Simulation summary

4H-silicon carbide, complex of a sulfur substitutional on carbon and interstitial oxygen, 4H polytype, charge +1, spin 1/2, on the quasi-cubic site of C, about C1 symmetry
functional: PBEsol on HSE06 geometries
remark: this charge is never the stable one
total spin-up minus spin-down population of the C atoms: 0.75 electrons
total spin-up minus spin-down population of the O atoms: 0.12 electrons
total spin-up minus spin-down population of the S atoms: 0.00 electrons
total spin-up minus spin-down population of the Si atoms: 0.13 electrons